crystal; system; theory; remark; result
zinc-blende SiGe; iron dopant on a silicon site (FeSi), an ordered alloy, charge 0, spin 2, about C3v symmetry, nucleus: Si with 4 Ge at 2.38 to 2.41 Å, 3.96 Å from the atom with the most spin, mean of 6 alike; PBEsol on HSE06 geometries; "not a gapped ground state in this method; the isotropic part lacks core polarization"; "Si-29 contact hyperfine constant -6.11 MHz; silicon-29 dipolar hyperfine coupling constant (A∥ − A_iso)/2 -1.12 MHz"
amorphous In-Zn oxide (In:Zn = 1:2); "O atom (neighbours Zn at 1.87 Å (which has 4 O), Zn at 2.06 Å (4 O), In at 2.17 Å (6 O), Zn at 2.18 Å (4 O); 2.55 Å from the defect) at interstitial H (charge -1; as H on metal; nearest metals Zn at 1.6 Å, Zn at 1.7 Å, In at 2.8 Å, Zn at 2.8 Å and Zn at 3.3 Å)"; LAK on r2SCAN geometries; "such values missed their lab check; a learned potential made the glass; usually not the lowest form at this charge"; "¹⁷O quadrupole coupling constant (C_Q) 4.56 MHz; quadrupolar asymmetry 0.62"
a-InGaZnO (In:Ga:Zn = 2:3:1); "In atom (neighbours O at 2.13, 2.14, 2.16, 2.19, 2.19 and 2.62 Å; nearest metal Ga at 3.04 Å; 1.94 Å from the defect) at an O vacancy (charge +2; the missing O was bonded to 1 In and 2 Ga; nearest metals In at 1.9 Å, Ga at 2.5 Å, Ga at 2.6 Å, Ga at 3.0 Å and Ga at 3.3 Å)"; HSE06 ΔSCF on r2SCAN geometries; "not checked against measurements; a learned potential made the glass; without the cell's charged background, about 0.2 eV higher per unit of positive charge"; In 3d core-level shift (CLS) from the mean In binding energy in the pristine film 0.52 eV
tetragonal strontium titanium oxide; rhenium dopant on a titanium site (ReTi), total spin moment of 2 μB in the +1 charge state and 3 μB in the 0 charge state; HISS + one-dimensional multiphonon theory with HSE06 coupling; "depends on the cell's size; may include a distortion of the host itself; from an extrapolated curve; such values missed their lab check badly, and real capture can be far faster"; hole capture cross section by direct multiphonon emission at 300 K for the defect in charge state 0 1e-21 cm²
bare Co(0001) substrate; ordered monolayer of the phosphonic acid C12H24F3O3P (R-PO(OH)2 → RPO3H* + ½ H2, R = 12,12,12-trifluorododecyl), Γ = 3.81 molecules nm⁻², 1/cell; BEEF-vdW on rev-vdW-DF2 geometries; not checked against measurements; "SAM formation energy per molecule vs the unfunctionalized surface and gas-phase precursor (negative if exothermic) -1.66 eV; bare-surface work function Φ0 5.14 eV"
amorphous Ga-Zn oxide (Ga:Zn = 1:5); "Zn atom (neighbours O at 1.86 and 1.92 Å; H at 1.67 and 2.10 Å; nearest metal Zn at 2.82 Å; 1.59 Å from the defect) at an O vacancy holding two H (charge 0; as two H on metals; the missing O was bonded to 1 Ga and 3 Zn; nearest metals Zn at 1.6 Å, Ga at 2.0 Å, Zn at 2.2 Å, Zn at 2.3 Å and Ga at 3.3 Å)"; LAK ΔSCF on r2SCAN geometries; "not checked against measurements; a learned potential made the glass"; Zn 2p core-level shift (CLS) from the mean Zn binding energy in the pristine film 0.64 eV
argutite (germanium oxide); copper dopant on a germanium site (CuGe), total spin moment of 2 μB in the -1 charge state and 1 μB in the -2 charge state; r2SCAN + one-dimensional multiphonon theory with HSE06 coupling; such values missed their lab check badly, and real capture can be far faster; electron capture cross-section σn at 300 K via direct multiphonon emission, defect charge q = -1 before capture 4.7e-18 cm²
OH-terminated α-cristobalite SiO2(101) with 4.9 single Si-OH groups per nm²; "band of the C-C stretch of CH bonded to two C and Hf (the lower in wavenumber of 2 such; one mode per cell) at the reacting site after the step O-Hf(C5H5)(NMe2)(OH)* + H2O → O-Hf(C5H5)(OH)2* + HNMe2 (earlier: HfCp(NMe2)3 binds at O-H and loses NMe2 as HNMe2, then H2O replaces the grafted group's NMe2 with OH, releasing HNMe2), lateral cell size 1.6 nm²"; PBEsol; the product may have lower forms; average interatomic distance in the bonds that stretch 1.419 Å
step HCHO* → HCO* + H* on hfac-precovered Ru(0001) (1.3 hfac/nm²); 1.59 nm² cell, hfac: hexafluoroacetylacetonate; r2SCAN+rVV10//rev-vdW-DF2; "the same calculation in rev-vdW-DF2 missed its lab check on clean surfaces' barriers; any barrier to entering the layer is left out"; apparent activation energy relative to the gas-phase reactant -1.56 eV
NH/TiN(111) (1 ML, bulk-continuation N sites); "Al atom (in AlCl2; bonded to 2 Cl, and to 2 N of the surface) of the adsorbed product of the step N-H* + AlCl3 → N-AlCl2* + HCl, surface concentration Γ = 1.08 nm⁻²"; r2SCAN ΔSCF on r2SCAN+rVV10 geometries; "not checked against measurements; an idealized termination; the product may have lower forms"; "EB(Al 2p3/2) + Φ(adsorbate-free surface) − EB(Al 2p3/2 of Al bonded to 3 Cl in gas-phase AlCl3) -5.88 eV; Al 2p3/2 binding-energy shift excluding final-state relaxation, with the pre-adsorption surface work function added (reference: Al bonded to 3 Cl in gas-phase AlCl3) -3.51 eV; final-state (FS) term of the Al 2p3/2 CLS (ref. Al bound to 3 Cl in AlCl3 gas, adsorbate-free surface WF added) -2.37 eV"
Si3N4 capped with SiO2; "N dangling bond (backed by two Si) (charge -1; 4.4 Å into the amorphous Si3N4 from the interface; nearest its centre are N at 0.0 Å, Si at 1.6 Å and Si at 1.6 Å) in a stack"; PBEsol on HSE06 geometries; "atoms' shifts narrowly missed their lab check; one small model of the interface"; "initial-state N 1s BE with the defect minus that without it, for one atom 0.0 Å from the defect center -2.22 eV; defect-induced Si 2p core-level binding energy shift (initial-state approximation, single atom at 1.6 Å from the defect centre, lower-valued of 2 groups there) -1.24 eV; initial-state Si 2p core-electron binding energy shift (ΔCEBE) induced by the defect on one atom lying 1.6 Å from its centre, the higher in value of 2 classes at that radius -1.12 eV; initial-state N 1s BE with the defect minus that without it, for one atom 2.7 Å from the defect center -0.77 eV; initial-state N 1s BE with the defect minus that without it, for one atom 2.8 Å from the defect center -0.80 eV; average initial-state N 1s BE shift due to the defect for the 4 atoms in the lower-valued of 2 groups 2.9 Å from its center -0.70 eV"
gaseous Rh(HCOO)(chd); chd: 1,3-cyclohexadiene; ωB97X-D3(BJ); -; dipole moment μ 2.93 D
amorphous GaZnO_x (Ga/Zn = 1/2); O atom (neighbours Ga at 1.82 Å (which has 4 O), Zn at 1.94 Å (4 O), Zn at 1.96 Å (4 O)), defect-free, melt-quenched sample 4, broadened by 1 eV, energy scale aligned to the experimental peak of ZnO; LAK with a full core hole on r2SCAN geometries; "not checked against measurements; a learned potential made the glass"; "O K-edge absorption cross section at the 1st of 3 peaks 0.95 Mb; σ_peak (O K-edge, 2nd of 3 peaks) 0.85 Mb; O K-edge absorption cross section at the 3rd of 3 peaks 0.49 Mb"
amorphous InGaO_x (In/Ga = 2/1); "O atom (bonded to 3 In and 1 Ga; 3.65 Å from the defect) at an O vacancy (charge +2; the missing O was bonded to 4 In; nearest metals In at 2.3 Å, In at 2.4 Å, In at 2.5 Å, In at 2.8 Å and In at 3.0 Å)"; r²SCAN; "such values missed their lab check; a learned potential made the glass"; "¹⁷O quadrupole coupling constant (C_Q) -2.13 MHz; quadrupolar asymmetry 0.20"
amorphous ZrF4; top Zr atom (originally bonded to 6 F) carrying 1 py (py = pyridine), 1.39 nm² cell; r2SCAN+rVV10; one site of one small amorphous model; "Bader charge on Zr 2.85 e; sum of the Bader charges of the ligands 0.18 e; outward displacement of the Zr atom 0.05 Å; d_min(Zr–surface) 2.04 Å; CN of Zr to the surface (remaining bonds, excluding ligands) 5"
Si(100)-(2×1), with one H on each dimer atom; reaction Si-H* + Zr(NEtMe)4 → Si-NEtMe* + ZrH(NEtMe)3 (ligand's swap with surface hydrogen), 1.18 nm² cell; r2SCAN+rVV10; its k-points omit Γ, so the gap may be too wide; "highest occupied level of the slab relative to the vacuum level before the reaction -5.25 eV; slab LUMO energy relative to vacuum before the reaction step -3.56 eV; top of the slab's occupied states referenced to vacuum after the step once any gaseous product has left -4.79 eV; vacuum-referenced LUMO level of the slab after the step and desorption of any gaseous product -3.24 eV"